DFT results

According to LDA, Cs₂BaSrAsSb (space group No. 25) (remark: doubtful: it includes the strain energy of another functional's geometry) has a mixing energy relative to Cs₂Sr₂AsSb and Cs₂Ba₂AsSb in the P4mm structure of 8.722 meV atom⁻¹.